Simulation summary

1. FeCo₂RhPd₂ intermetallic (Amm2): r²SCAN volume 13.2 Å³ per atom
2. calcium osmium oxide (CaOs₂O₆) (Pmc2₁): r²SCAN largest atomic moment 0.92 μB, magnetisation 0.00 T, lead of parallel spins over the best other order -183.6 meV per magnetic atom
3. calcium zirconium arsenide (Ca₃Zr₄As₃) (Cmcm): r²SCAN formation energy -0.96 eV per atom
4. GeTe (R3̄m), nonmagnetic calculation: r²SCAN+rVV10 density 5.84 g/cm³, cohesive energy 3.35 eV/atom, states at Fermi level 0.034 per eV per atom; vs measured: GeTe (R3m): density = 6.19 g/cm³ (298 K), cohesive energy = 589 kJ/mol (heats of formation)
5. Ca2Si (P4/nmm), (101) surface: r²SCAN surface energy 0.54 J/m²
6. nickel tin oxide (Ni₂SnO₄) (Fd3̄m): r²SCAN+U formation energy -1.48 eV per atom
7. Cu₃Ge₂Sb₅ (P1): r²SCAN+rVV10 volume 22.6 Å³ per atom
8. barium silver tungsten telluride (Ba₂Ag₂WTe₅) (P1̄): r²SCAN volume 33.2 Å³ per atom
9. platinum tungsten chloride (PtWCl₆) (P1̄): r²SCAN+rVV10 formation energy -0.92 eV per atom
10. gadolinium nickel oxide (Gd₂Ni₂O₅) (Pbam): r²SCAN+U density 7.93 g/cm³, energy above competing phases 122 meV/atom
11. RhGa3P2 (Cmc21): r²SCAN+rVV10 magnetic moment 0.00 μB per atom
12. SnFeSe₂O₆ (P1): r²SCAN+U+rVV10 density 3.84 g/cm³, energy above competing phases 262 meV/atom
13. magnesium hafnium tantalum carbide (MgHf₂Ta₂C₂) (Cm): r²SCAN density 11.35 g/cm³, energy above competing phases 49 meV/atom, cohesive energy 7.11 eV/atom, states at Fermi level 0.42 per eV per atom
14. ZrReSi (P4/nmm): r²SCAN (remark: the magnetic order is undecided) largest atomic moment 0.20 μB, magnetisation 0.07 T, size of the spin polarisation at Fermi level 3 %, lead of parallel spins over the best other order 3 meV per magnetic atom
15. NiO (P63/mmc): r²SCAN+U density 6.72 g/cm³; vs measured: NiO (Fm-3m): density = 6.81 g/cm³
16. VCr₄CuOS₇(112̄0) slab (R3m): r²SCAN surface energy 0.90 J/m²